{"compound": "⅓ Br + ⅓ Cl + ⅓ NC on Si(111) at +1% strain", "method": "Our DFT code (LDA)", "energy of grafting [eV per site]": -0.602, "ionisation potential [eV]": 6.66, "electron affinity energy [eV]": 6.26}
{"compound": "silicon (111) surface strained by +0.7% with arsenic on two-thirds of its sites and phosphorus on the rest", "method": "VASP (PBE)", "energy of grafting [eV per site]": -0.316, "ionisation potential [eV]": 5.25, "electron affinity energy [eV]": 4.72}
{"compound": "1:1:1 H/N/OH-terminated 3C-SiC(111) (C face, −0.5% strain)", "method": "GGA-PBEsol", "energy of grafting [eV per site]": 0.0655}
{"compound": "⅔ CN + ⅓ As on the C face of 3C-SiC(111)", "method": "VASP (PBE)", "energy of grafting [eV per site]": 0.400, "ionisation potential [eV]": 9.67, "electron affinity energy [eV]": 8.32}
{"compound": "CF₃/As-modified Ge(111) (θ_CF₃ = 2/3, θ_As = 1/3)", "method": "VASP (PBE)", "energy of grafting [eV per site]": 0.479}
{"compound": "germanium (111) surface strained by +0.5% with chlorine on two-thirds of its sites and hydrogen on the rest", "method": "VASP (PBE)", "energy of grafting [eV per site]": -0.334}
{"compound": "H/OH-functionalized (111) diamond (H:OH = 2:1, ε = −1%)", "method": "GGA-PBEsol", "energy of grafting [eV per site]": 0.309}
{"compound": "1:1:1 H/I/OH-terminated Si(111) surface (ε = −2.5%)", "method": "GGA-PBEsol", "energy of grafting [eV per site]": -0.436}
{"compound": "C-face 3C-SiC(111) terminated with 2/3 H and 1/3 N", "method": "VASP (PBE)", "energy of grafting [eV per site]": -0.464, "ionisation potential [eV]": 4.50, "electron affinity energy [eV]": 3.15}
{"compound": "2:1 CN:Sb mixed monolayer on the silicon face of cubic (3C) SiC(111)", "method": "GGA-PBEsol", "energy of grafting [eV per site]": 0.415}
{"compound": "3C-SiC(111) C face with a mixed CN/As (2:1) termination at a strain of −0.5%", "method": "Our DFT code (LDA)", "energy of grafting [eV per site]": 0.194, "ionisation potential [eV]": 10.0, "electron affinity energy [eV]": 8.72}
{"compound": "mixed F/H-terminated (111) diamond (F:H = 2:1)", "method": "VASP (PBE)", "energy of grafting [eV per site]": 0.718}
{"compound": "−1.9% strained Si(111) with a mixed 2:1 H/SH termination", "method": "GGA-PBEsol", "energy of grafting [eV per site]": -0.149}